| compound | space group | functional | remark | ΔE_mix vs. P-6m2 InVSe2 and P-6m2 InNiSe2 [meV per atom] |
|---|---|---|---|---|
| In3V2NiSe6 | P-62m | MACE-MPA-0 (machine-learned potential) | doubtful: the cell and its end members may not have kept one structure | 20.14 |